Simulation summary

Crystal & Case & Method & Remark & Solute-induced change in the work of separation per solute atom in the Rice-Wang model, lowest-energy site on either fracture surface (negative = embrittling) [eV] \\
\hline
V at the fcc Cu Σ5 (310)[001] symmetric tilt GB & one segregated atom for every 0.81 nm² of boundary & PBEsol & only its sign in r2SCAN was checked against measurements & 0.31 \\